DFT results

Within DFT (PBEsol), monoclinic Sc₂TiSiO₇ (space group No. 8) (+0.5% [100] uniaxial strain) is found to have an E(ε) − E(0) of 0.176 meV per atom and a uniaxial stress σ (positive in tension) of 1.021 GPa.

Within DFT-LDA, trigonal Al₃AsSb₂ (space group No. 156) (-1.5% biaxial strain parallel to (112̄0)) is found to have an E(ε) − E(0) of 4.742 meV per atom and an average in-plane stress (tensile positive) of -1.948 GPa.

triclinic CuHfF₆ (space group No. 2) (under +4.5% shear between [100] and [010]) was studied in PET-MAD-S 1.6 (machine-learned potential) (remark: doubtful), where its E(ε) − E(0) equals 2.196 meV per atom and its stress in shear equals 1.170 GPa.

Within PBEsol+D3(BJ), zinc-blende ZnSe (space group F-43m) (-1% biaxial strain in the (111) plane) is found to have an E(ε) − E(0) of 1.679 meV per atom and an average in-plane stress (tensile positive) of -1.242 GPa.

Within DFT (PBEsol), SiO2 (space group P6222) (+1.2% biaxial strain in the (10-10) plane) is found to have an E(ε) − E(0) of 2.392 meV per atom and an average in-plane stress (tensile positive) of 2.393 GPa.

Within PET-OMat-S (machine-learned potential), orthorhombic W₆Mo (space group No. 69) (-2% biaxial strain parallel to (010)) is found to have an E(ε) − E(0) of 21.41 meV per atom and an average in-plane stress (tensile positive) of -11.06 GPa.

Within PET-OMAD-S (machine-learned potential), CdAs (space group Pbca) (-0.8% biaxial strain in the (001) plane) is found to have an E(ε) − E(0) of 0.895 meV per atom and an average in-plane stress (tensile positive) of -0.776 GPa.

trigonal PbSiGe₂ (space group No. 156) (under +3.6% shear between [112̄0] and [11̄00]) was studied in MACE-MPA-0 (machine-learned potential), where its E(ε) − E(0) equals 2.345 meV per atom and its stress in shear equals 0.773 GPa.

Within rev-vdW-DF2, trigonal GeBi₃SbTe₇ (space group No. 156) (-3% biaxial strain parallel to (0001)) is found to have an E(ε) − E(0) of 12.95 meV per atom and an average in-plane stress (tensile positive) of -2.144 GPa.

Within DFT (PBEsol), HfPtSi (space group Pnma) (+3% uniaxial strain along [001]) is found to have an E(ε) − E(0) of 11.79 meV per atom and a uniaxial stress σ (positive in tension) of 7.894 GPa.

orthorhombic TiPdSi₂ (space group No. 31) (-3% biaxial strain parallel to (001)) was studied in PET-OMat-S (machine-learned potential), where its E(ε) − E(0) equals 21.35 meV per atom and its average in-plane stress (tensile positive) equals -8.114 GPa.

Within DFT (PBEsol), a two-dimensional structure of Bi₂Te₂Se (under an in-plane biaxial strain of +2%) is found to have an E(ε) − E(0) of 5.767 meV per atom and a mean in-plane 2D stress (positive = tensile) of 1.438 N/m.

Within GFN1-xTB (tight binding), trigonal ordered W₀.₅Mo₀.₅S₂ (space group No. 164) ((0001) plane strained biaxially by +1%, remaining dimensions unchanged) (remark: doubtful: it relaxed to a cell whose proportions differ from the given one's by over 8%) is found to have an E(ε) − E(0) of 2.326 meV per atom and an average in-plane stress (tensile positive) of 2.101 GPa.

rock-salt SnTe (space group Fm-3m) (+2% biaxial strain in the (110) plane) was studied in DFT (PBEsol), where its E(ε) − E(0) equals 6.478 meV per atom and its average in-plane stress (tensile positive) equals 1.703 GPa.

trigonal Sn₃STe₂ (space group No. 164) (ε = +2% along [0001], all other strain components zero) was studied in DFT (PBEsol), where its E(ε) − E(0) equals 2.435 meV per atom and its uniaxial stress σ (positive in tension) equals 1.370 GPa.

Within SevenNet-l3i5 (machine-learned potential), In5Sn (space group R32) (-2% biaxial strain in the (0001) plane) (remark: doubtful: it relaxed to a cell whose proportions differ from the given one's by over 8%) is found to have an E(ε) − E(0) of 3.357 meV per atom and an average in-plane stress (tensile positive) of -1.127 GPa.

tetragonal MnFe₂Ni₉ (space group No. 123) (-0.8% biaxial strain parallel to (001)) was studied in MEAM (force field), where its E(ε) − E(0) equals 1.206 meV per atom and its average in-plane stress (tensile positive) equals -2.174 GPa.

Within DFT (PBEsol), orthorhombic TiWO₅ (space group No. 31) (+0.5% biaxial strain parallel to (001)) is found to have an E(ε) − E(0) of 0.465 meV per atom and an average in-plane stress (tensile positive) of 1.416 GPa.

tetragonal Hf₂ZrTiO₈ (space group No. 111) (-1% [110] uniaxial strain) was studied in MACE-MPA-0 (machine-learned potential), where its E(ε) − E(0) equals -0.045 meV per atom and its uniaxial stress σ (positive in tension) equals 0.091 GPa.

CoNiCu (space group P3m1) (-3% uniaxial strain along [1-100]) was studied in PET-OMat-S (machine-learned potential), where its E(ε) − E(0) equals 6.830 meV per atom and its uniaxial stress σ (positive in tension) equals -6.468 GPa.

Within GFN1-xTB (tight binding), trigonal ordered GaP₀.₅As₀.₅ (space group No. 156) ((0001) plane strained biaxially by +4.5%, remaining dimensions unchanged) is found to have an E(ε) − E(0) of 39.46 meV per atom and an average in-plane stress (tensile positive) of 5.445 GPa.

orthorhombic Co₃Ni₂Si₁₀ (space group No. 71) (-1% biaxial strain parallel to (001)) was studied in MACE-MPA-0 (machine-learned potential), where its E(ε) − E(0) equals 2.698 meV per atom and its average in-plane stress (tensile positive) equals -3.366 GPa.

tetragonal ordered Sc₀.₅Al₀.₅N (space group No. 123) ((001) plane strained biaxially by +2%, remaining dimensions unchanged) was studied in WC, where its E(ε) − E(0) equals 12.32 meV per atom and its average in-plane stress (tensile positive) equals 9.596 GPa.

orthorhombic YAl₃N₄ (space group No. 65) ((001) plane strained biaxially by +3%, remaining dimensions unchanged) was studied in DFT (PBE), where its E(ε) − E(0) equals 28.65 meV per atom and its average in-plane stress (tensile positive) equals 14.32 GPa.